Crystal	Case	Method	Remark	Result
reduced-density amorphous InGaZnO4 (ρ = 4.75 g cm⁻³)	Ga atom (neighbours O at 1.86, 1.86 and 1.89 Å; H at 1.57 Å; nearest metal In at 2.97 Å; 1.57 Å from the defect) at an O vacancy holding one H (charge +1; as H on metal; the missing O was bonded to 2 In and 1 Ga; nearest metals Ga at 1.7 Å, In at 2.1 Å, Zn at 3.3 Å, In at 3.4 Å and In at 3.6 Å)	HSE06 ΔSCF on r2SCAN geometries	not checked against measurements; a learned potential made the glass; includes a lasting rearrangement of the glass; without the cell's charged background, about 0.2 eV higher per unit of positive charge	Ga 2p core-level binding energy shift relative to the Ga average in the defect-free film -0.12 eV
bare Cu(100) substrate	ordered monolayer of the thiol C11H24S (R-SH → RS* + ½ H2, R = undecyl)	BEEF-vdW on rev-vdW-DF2 geometries	not checked against measurements; without the metal adatoms that real thiolates bind; a small difference, which magnifies errors	reaction energy per additional molecule as coverage goes from 3.94 to 4.51 nm⁻² (negative if favourable) -2.0 eV; reaction energy per additional molecule as coverage goes from 4.51 to 5.26 nm⁻² (negative if favourable) -1.7 eV
[010]-tilt symmetric (104) grain boundary in MoSi2 (C11b structure)	-	r2SCAN	not checked against measurements	grain boundary energy 1.796 J/m²; excess volume per unit area 0.18 Å
interstitial H near the interface of Si3N4 on the polar faces of GaN	5.4 Å into the GaN from interface 2, the N face, (000-1), of GaN against Si3N4, bonded to 1 Ga + 1 N at charge +1, bonded to 3 Ga at charge -1	HISS	one site in one model; shallow levels aren't counted	charge state with minimum formation energy at the GaN VBM 1 e; stable charge q at the GaN conduction-band edge Fermi level position -1 e
clean p(2×2) Si(100) with tilted (buckled) surface dimers and adsorbed TiBr4	coverage 0.85 per nm², reacted: split into TiBr3 (on Si) and Br (on Si), 1 Br-Ti bond opened	r2SCAN+rVV10	this method missed its lab check; other products may be lower	reaction energy for chemisorption from the gas, with reaction at the surface (negative = exothermic) -2.42 eV
amorphous TiO2 with 4.1 OH/nm²	reaction [C4H9O3P]H* + MoCl5 → [C4H9O3P]MoCl4* + HCl at a full inhibitor layer of butylphosphonic acid (bound by BuPO3H2 + OH* → PC4H10O3* + H2O; 3.4 per nm²), lateral cell area: 1.46 nm²	HSE06-D3(BJ)//r2SCAN+rVV10	not checked against measurements; from a constrained structure, not a true saddle; one patch of a glass that a learned potential made; the products lie above the transition state	ΔE‡ relative to the separated reactants -0.36 eV
Ni(CH2CHCH2)2 adsorbed on the Si-terminated NiSi2(111) surface	-	rev-vdW-DF2	-	ΔZPE of adsorption 0.03 eV; net atoms-in-molecules (AIM) charge of the adsorbate -1.21 e; work function change upon adsorption at one adsorbate per 1.15 nm² -0.55 eV; harmonic ν_max of the adsorbate 3102 cm^-1
amorphous In-Ga-Zn-O (In:Ga:Zn = 1:3:2)	O atom (bonded to 1 In, 1 Ga and 1 Zn; 2.87 Å from the defect) at an O vacancy holding one H (charge +1; as H on metal; the missing O was bonded to 2 In, 1 Ga and 1 Zn; nearest metals In at 2.1 Å, In at 2.2 Å, Ga at 2.2 Å, Zn at 2.6 Å and Zn at 3.6 Å)	r2SCAN	such values missed their lab check; a learned potential made the glass	¹⁷O NMR quadrupolar coupling parameter C_Q 4.53 MHz; asymmetry ηQ of the quadrupole coupling tensor 0.75
amorphous SiO2 with 4.1 OH/nm²	bis(2,4-dimethylpentadienyl)ruthenium adsorbed, lateral cell area: 1.45 nm²	transition-state theory on ωB97M-V//r2SCAN+rVV10	not checked against measurements; one patch of a glass that a learned potential made; the slab has a lower form	Arrhenius parameter Ea of molecular desorption at 250 °C 1.26 eV; log10 of the rate constant for non-dissociative desorption in s⁻¹ at 150 °C 2.9; log10 of the rate constant for non-dissociative desorption in s⁻¹ at 250 °C 5.8; log10 of the rate constant for non-dissociative desorption in s⁻¹ at 350 °C 7.8; log10 of the rate constant for non-dissociative desorption in s⁻¹ at 450 °C 9.1
OH⁻-induced rupture of the Si–F bond of SiH3-F in aqueous media	associative pathway, 3 additional explicit waters, etchant concentration 1 mol/L	ωB97M-V/SMD//B3LYP-D4	this method missed its lab check; no saddle was found, so a constrained structure stands in for it	electronic energy of the first transition state (Si–O bond formation with hydrogen transfer) with respect to the isolated reactants -16.7 kJ mol⁻¹
gas-phase complex formed between WCl5 and Si(OH)(OSiH3)3 before they react to yield W(OSi(OSiH3)3)Cl4 and HCl	doublet; second reactant: a molecular model of a lone silanol; surface modeled: silica	r2SCAN-D4//ωB97X-D3(BJ)	not checked against measurements; strong spin-orbit coupling is left out	enthalpy change from the free reactants at 298 K -78.6 kJ mol⁻¹
BHCl2 on Ru(0001)	-	r2SCAN+rVV10//rev-vdW-DF2	the same calculation in rev-vdW-DF2 missed its lab check	energy of adsorption (negative = exothermic) -2.53 eV; formation energy (gas-phase references: HCl, BH3, H2) -4.31 eV
gaseous GeCl4(py)	name: tetrachloro(pyridine)germanium	ωB97M-V//ωB97X-D3(BJ)	-	C 2p contribution to the orbital from which the electron is removed in vertical ionisation 90 %; Cl 3p contribution to the orbital from which the electron is removed in vertical ionisation 7 %; root-mean-square (RMS) radius of the orbital from which the electron is removed in vertical ionization 2.0 Å
the reaction HiPr-amd* → iPr-amd* + H* on Al-terminated θ-CuAl2(001)	HiPr-amd: N,N'-diisopropylacetamidine, iPr-amd: N,N'-diisopropylacetamidinate	rev-vdW-DF2	this method missed its lab check	activation barrier relative to the adsorbed reactant 1.14 eV; TS energy vs. gas-phase reactant -0.71 eV
gas-phase reaction RuCp2 + SiH(OSiH3)3 → RuHCp + Si(OSiH3)3(cyclo[CHCHCHCHCH])	second reactant: a molecular model of a hydride; surface modeled: silica	PBE0-D3(BJ)//ωB97X-D3(BJ)	not checked against measurements	enthalpy change at 298 K from the separated reactants to the singlet activated complex of step 2 of 2 190.4 kJ mol⁻¹
amorphous In-Ga-Zn-O (In:Ga:Zn = 3:1:2)	Zn atom (bonded to 4 O; 3.68 Å from the defect) at interstitial H (charge -1; as H on metal; nearest metals Zn at 1.7 Å, Zn at 1.7 Å, In at 3.0 Å, In at 3.2 Å and Ga at 3.3 Å)	r2SCAN	such values missed their lab check; a learned potential made the glass; the structure isn't a minimum in HSE06; usually not the lowest form at this charge; includes a lasting rearrangement of the glass	⁶⁷Zn NMR quadrupolar coupling parameter C_Q -13.6 MHz; asymmetry ηQ of the quadrupole coupling tensor 0.30